gaseous Ni(CO)3(SMe2), name: tricarbonyl(dimethyl sulfide)nickel by binary-encounter-Bethe (BEB) theory on Hartree-Fock orbitals with an ωB97M-V threshold (remark: not checked against measurements; its ionization threshold is unsure; Hartree-Fock's electronic state may differ from DFT's) => total electron-impact ionization cross section at 8 eV 0.0630 Å², total electron-impact ionization cross section at 10 eV 0.314 Å², total electron-impact ionization cross section at 12 eV 0.738 Å², total electron-impact ionization cross section at 15 eV 1.64 Å², total electron-impact ionization cross section at 20 eV 4.44 Å², total electron-impact ionization cross section at 30 eV 10.3 Å²